Calculated properties

At the optB88-vdW//rev-vdW-DF2 level, Ni(CH2CHCH2)Cp adsorbed on Al/Ni-terminated NiAl(110) precovered with 4.3 C2H5 per nm² (0.94 nm² cell) (remark: the same calculation in rev-vdW-DF2 missed its lab check on clean surfaces) shows a formation energy (against Ni(CH2CHCH2)Cp(g)) of -0.44 eV and a change in adsorption energy from the clean surface (positive if weaker) of 0.25 eV.

According to r²SCAN on HSE06 geometries, Be on Si's site next to Sc on Si's site in 4H-SiC (space group P63mc) (4H polytype, charge -2, spin 1/2, on the hexagonal site of Si and the quasi-cubic site of Si, about Cs symmetry, nucleus: Sc with 5 C at 2.10 to 2.79 Å, part of the defect, 2.11 Å from the atom with the most spin) (remark: transition-metal guests' couplings missed their lab check) has an isotropic ⁴⁵Sc hyperfine coupling a of 107 MHz and an axial ⁴⁵Sc hyperfine coupling b (A∥ = a + 2b) of 31.9 MHz.

At the HSE06 level, the point defect Ru(Ti) in tetragonal SrTiO3 (μ_tot(q = +1) = 3 μB, μ_tot(q = 0) = 2 μB) (remark: depends on the cell's size; may include a distortion of the host itself; such values missed their lab check) shows an emission width at 0 K (hole capture at charge 0) of 0.55 eV.

According to PBEsol on r²SCAN geometries, Va(Ni) migration in Ni2 Si1 (space group Pnma, no. 62) (self-diffusion, lattice parameters b < a < c, rich limits from the elemental reference phases or the onset of spontaneous vacancy formation, neglecting other compounds) (remark: the same calculation in r2SCAN missed its lab check; diffusion in real samples may be far faster) has an activation energy of diffusion with equilibrium vacancies (Ni-rich) of 2.36 eV and an activation energy of diffusion with equilibrium vacancies (Si-rich) of 1.42 eV.

At the DD-PBE0 on HSE06 geometries level, the Ca(Al)–Ca(Al) center in wurtzite AlN (charge -1, spin 1/2, about Cs symmetry, nucleus: Al with 4 N at 1.84 to 1.91 Å, 2.99 Å from the atom with the most spin) (remark: the isotropic part lacks core polarization) shows an isotropic ²⁷Al hyperfine coupling a of 0.56 MHz and an axial ²⁷Al hyperfine coupling b (A∥ = a + 2b) of 0.46 MHz.

According to HSE06 ΔSCF on r²SCAN geometries, an O atom (neighbours Zn at 1.99 Å (which has 4 O), In at 2.15 Å (5 O), In at 2.15 Å (5 O), In at 2.17 Å (6 O); 2.56 Å from the defect) at an O vacancy (charge 0; the missing O was bonded to 4 In; nearest metals In at 1.8 Å, In at 2.1 Å, In at 2.4 Å, In at 2.6 Å and In at 3.8 Å) in amorphous In-Ga-Zn oxide (In:Ga:Zn = 3:1:1) (remark: not checked against measurements; a learned potential made the glass) has a core-level O 1s binding-energy shift (relative to its element's mean in the defect-free film) of 0.10 eV.

At the ωB97X-D3(BJ) level, the reactant complex of the gas-phase abstraction Ti(CH3)2Cp2 + Cl → Ti(CH2)(CH3)Cp2 + HCl (doublet state) shows an entropy at 298 K and 1 bar relative to the separated reactants of -111.9 J/(mol K), a C-Cl distance (additional bond between the two reactants) of 2.83 Å, a C-Cl Mayer bond order (additional bond between the two reactants) of 0.19, a total Hirshfeld charge on the first reactant's atoms of 0.27 e and a net spin population on the first reactant's atoms of 0.56.

At the HSE06 on r²SCAN geometries level, a Zn atom (bonded to 4 O; 3.93 Å from the defect) at interstitial H (charge +1; as a hydroxyl; nearest metals Ga at 2.4 Å, Zn at 2.4 Å, Ga at 2.6 Å, Ga at 3.1 Å and Ga at 3.3 Å) in amorphous Ga-Zn oxide (Ga:Zn = 2:1) (remark: such values missed their lab check; a learned potential made the glass) shows a quadrupole coupling C_Q of ⁶⁷Zn of -26.5 MHz.

According to PBEsol, sphalerite-type AlN with 18.8% Be occupancy of the cation sites and a compensating vacancy fraction of 6.25% on the N sites (stress-free, Al39Be9N45 SQS supercell, one configuration) (remark: not checked against measurements) has an energy relative to the wurtzite phase of 96.3 meV per formula unit.

According to r²SCAN ΔSCF on HSE06 geometries, a Hf atom (bonded to 6 O at 1.92 to 2.24 Å; 2.4 Å from the defect's centre; 2.3 Å into the amorphous HfO2 from the SiO2/HfO2 interface nearest the channel's upper face) at an O vacancy (charge +2; 1.1 Å into the amorphous HfO2 from the SiO2/HfO2 interface nearest the channel's upper face) in a stack of (001) silicon with HfO2 over an interlayer of SiO2 (remark: atoms' shifts narrowly missed their lab check; one small model of the interface; includes a wider rearrangement of the stack; a final state kept from drawing electrons into an empty level; the frozen core made Hf's shifts 21% too large in test molecules) has a core-level Hf 4f binding-energy shift (relative to the mean line inside the amorphous HfO2 without the defect) of 0.25 eV.

At the PBEsol on HSE06 geometries level, the N(O)–O(N) center in N2 O1 Si2 (space group Cmc21, no. 36) (charge -1, spin 1/2, about C1 symmetry, nucleus: O with 2 Si at 1.62 to 1.67 Å, part of the defect, 2.87 Å from the atom with the most spin) (remark: this charge is never the stable one) shows an isotropic ¹⁷O hyperfine coupling a of 0.06 MHz, an axial ¹⁷O hyperfine coupling b (A∥ = a + 2b) of -0.15 MHz, a quadrupole coupling eQVzz/h of ¹⁷O of -4.75 MHz and a net spin on the atom (in its Voronoi cell) of 0.000 electrons.

At the PBEsol on HSE06 geometries level, the Be(Ga)–Ca(Ga) center in β-Ga2O3 (space group C2/m, no. 12) (charge -1, spin 1/2, on the Ga site with 4 O at a mean 1.84 Å and the Ga site with 6 O at a mean 2.00 Å, about C1 symmetry, nucleus: O with 3 Ga at 1.84 to 1.95 Å, 2.76 Å from the atom with the most spin) shows an isotropic ¹⁷O hyperfine coupling a of -0.75 MHz, an axial ¹⁷O hyperfine coupling b (A∥ = a + 2b) of -3.63 MHz, a quadrupole coupling eQVzz/h of ¹⁷O of 6.73 MHz and a net spin on the atom (in its Voronoi cell) of 0.020 electrons.

According to r2SCAN, a Ge dangling bond (backed by three O) with Sb in place of the Ge near the interface of GeO2 on Ge(001) (3.6 angstroms inside the GeO2 (amorphous) from interface 2) (remark: one site in one model; shallow levels aren't counted) has a stable charge across the gap of Ge of 0.00 e.

According to PBEsol ΔSCF on r²SCAN+rVV10 geometries, a C atom (in C13H17HfO; bonded to 3 C and Hf; one of 2 alike) of reacted Hf(MeCp)2Me(OMe) (split into C13H17HfO (on O) and CH3 (on Ru)) on Ru(0001), with a quarter layer of O in hcp hollows (2×2) (coverage 0.57 per nm²) (remark: not checked against measurements; other products may be lower) has a core-level C 1s binding-energy shift (relative to C bonded to 3 C and Hf in gaseous Hf(MeCp)2Me(OMe), after adding the adsorbate-free surface's work function) of -0.05 eV.

According to LAK on r²SCAN geometries, an In atom (with a share of the trapped electrons; neighbours O at 2.13, 2.24, 2.32 and 2.38 Å; nearest metal In at 2.84 Å; 3.28 Å from the defect) at interstitial H (charge -1; as a hydroxyl; nearest metals In at 2.7 Å, Zn at 2.7 Å, Ga at 2.8 Å, Zn at 2.8 Å and Zn at 3.3 Å) in amorphous In-Ga-Zn-O (In:Ga:Zn = 5:1:6) (remark: such values missed their lab check, which had only other elements; a learned potential made the glass; it may ionize in a larger cell; metals trap two of the electrons, and in HSE06 such forms are almost never as stable as charge +1) has a quadrupole coupling C_Q of ¹¹⁵In of -321 MHz and a field-gradient asymmetry η of 0.42.

At the rev-vdW-DF2 level, ZrHCl3 on Al-terminated ZrAl3(110) with the ZrAl₃-type (D0₂₃) structure (remark: this method missed its lab check) shows a formation energy (against Zr(s), HCl(g) and H2(g)) of -6.45 eV.